DFT results

ZrSnS2Se2 (space group Pm), sheet, 2 layers by HSE03 (remark: doubtful) -> ionization potential 6.2 eV
GePd2Pt2Si3 (space group #6) by PBE -> density of states within about 0.4 eV of the Fermi level 0.268 states/eV per atom
TlBi2 (space group P6/mmm), Ag substituting for Tl, 1 in 12 by SCAN (remark: doubtful: it includes the strain energy of another functional's geometry) -> substitution energy 0.6 eV
(010) S2SeTeZn4 surface (space group #8), 10.1 Å thick layer by LDA (remark: doubtful: it includes the strain energy of another functional's geometry) -> surface energy 0.5 J/m²